Calculated properties

We ran r2SCAN+rVV10 on the band of the rock of CH3 bonded to Si (mixed with the antisymmetric Si-C stretch of CH3 bonded to Si; the 2nd highest in wavenumber of 3 such; one mode per cell) at the reacting site after the step SiMe3(NMe2) → SiMe3* + NMe2* on bare MgO(100) (1.4 nm² cell) (remark: such values missed their lab check in r2SCAN+rVV10; the product may have lower forms) and found that its harmonic wavenumber is 789 cm-1 and its harmonic wavenumber with D in place of H is 650 cm-1.